Calculated properties

Q: What does r2SCAN+rVV10 give for Cu3Pt4 in R3?
A: The density ρ is 16.85 g/cm^3, the energy relative to competing phases is 38 meV per atom, the cohesive energy per atom is 5.40 eV atom⁻¹ and the density of states at the Fermi energy is 0.82 per eV per atom.

Task: estimate the r2SCAN+U result for YFeW2O8 in P-1.
Answer: density ρ 7.50 g/cm^3 and energy relative to competing phases 5 meV per atom

Q: What does r2SCAN give for Ga2Ni9Mn in P4/mmm?
A: The density ρ is 9.00 g/cm^3, the energy relative to competing phases is 6 meV per atom, the cohesive energy per atom is 4.48 eV atom⁻¹ and the density of states at the Fermi energy is 0.57 per eV per atom.

Q: What does r2SCAN+rVV10 give for BiP5 in Cmc21?
A: The density ρ is 4.35 g/cm^3, the energy relative to competing phases is 81 meV per atom and the cohesive energy per atom is 3.30 eV atom⁻¹.

Q: What does r2SCAN give for LaBaO in P4/nmm?
A: The density ρ is 4.14 g/cm^3, the cohesive energy per atom is 4.96 eV atom⁻¹ and the density of states at the Fermi energy is 0.60 per eV per atom.

Q: What does r2SCAN give for Sc5Te4 in I4/m (spin-paired calculation)?
A: The density ρ is 4.96 g/cm^3, the cohesive energy per atom is 4.39 eV atom⁻¹ and the density of states at the Fermi energy is 1.157 per eV per atom.

Q: What does r2SCAN+rVV10 give for Cd12CrAs23 in P1?
A: The density ρ is 5.81 g/cm^3, the energy relative to competing phases is 90 meV per atom, the cohesive energy per atom is 2.56 eV atom⁻¹ and the density of states at the Fermi energy is 0.10 per eV per atom.

Task: estimate the r2SCAN result for Ga4Rh5Ta in P4/mmm.
Answer: density ρ 11.63 g/cm^3, energy relative to competing phases 16 meV per atom, cohesive energy per atom 5.36 eV atom⁻¹ and density of states at the Fermi energy 0.33 per eV per atom

Q: What does r2SCAN give for CoFe4V in P4/mmm?
A: The density ρ is 7.78 g/cm^3, the energy relative to competing phases is 20 meV per atom, the cohesive energy per atom is 4.81 eV atom⁻¹ and the density of states at the Fermi energy is 0.50 per eV per atom.

Q: What does r2SCAN+rVV10 give for Sc3Ge7 in Cmmm?
A: The density ρ is 5.96 g/cm^3, the energy relative to competing phases is 62 meV per atom, the cohesive energy per atom is 4.60 eV atom⁻¹ and the density of states at the Fermi energy is 0.31 per eV per atom.

Task: estimate the r2SCAN result for HfBi17Y6O36 in P1.
Answer: density ρ 7.79 g/cm^3, energy relative to competing phases 99 meV per atom and cohesive energy per atom 4.84 eV atom⁻¹

Task: estimate the r2SCAN+U+rVV10 result for MoZrO4 in P2/c.
Answer: density ρ 5.80 g/cm^3 and energy relative to competing phases 80 meV per atom